Simulation summary

When wurtzite InSb in P63mc (+0.8% biaxial strain in the (0001) plane) is calculated with MACE-MPA-0+D3(BJ) (machine-learned potential), the strain energy Es is 1.261 meV per atom and the mean in-plane stress (negative in compression) is 0.717 GPa. We ran optB88-vdW on trigonal TiW2MoS8 in P3m1, #156 (-3% strain applied along the [11-20] axis) and found that its strain energy Es is 10.80 meV per atom and its applied uniaxial stress (σ > 0 for tension) is -6.504 GPa. We ran MACE-MPA-0+D3(BJ) (machine-learned potential) on monoclinic ordered InTe0.5Se0.5 in Cm, #8 (uniaxial strain ∥ [100]: -2.4%, transverse dimensions constant) and found that its strain energy Es is 3.323 meV per atom and its applied uniaxial stress (σ > 0 for tension) is -1.378 GPa. We ran MEAM (force field) on rhombohedral SiC4 in R3m, #160 (biaxially strained by +1% in the (0001) plane) and found that its strain energy Es is 2.887 meV per atom and its mean in-plane stress (negative in compression) is 6.343 GPa.